Calculated properties

[DFT (LDA)] Li5SbO5 [C2/m], on the lattice of Li5BiO5: electron effective mass = 0.53 electron masses
[DFT (PBEsol)] magnesium antimonate (MgSb2O6) [P-421m] (remark: without LO-TO splitting): highest zone-center phonon = 802 cm⁻¹
[hybrid DFT (HSE06)] Hf2InO [P63/mmc]: density of states within about 0.2 eV of the Fermi level = 0.416 states/eV per atom
[PBEsol+DMFT] ZnCoIrTa [F-43m]: largest lasting moment of a d shell in the paramagnet = 0.627 μB, largest instantaneous moment of a d shell = 1.496 μB, mass enhancement of the quasiparticles = 1.925
[PET-OMat-S (machine-learned potential)] PdCu2Cr [Fm-3m] (remark: not the ground state; without LO-TO splitting): highest zone-center phonon = 218 cm⁻¹
[GLLB-SC] InGaSSe, sheet, -0.75% biaxial strain in its plane: hole mass (harmonic mean over directions) = 0.752 m_e
[MACE-MPA-0 (machine-learned potential)] Al6Ru5Pt [Cmmm]: lowest optical phonon at the zone centre (negative if imaginary) = 110.5 cm⁻¹
[HSE06+D3(BJ)] C6H3Cl2NO2 [P21/m], under 2 GPa: calculated smallest direct gap = 3.343 eV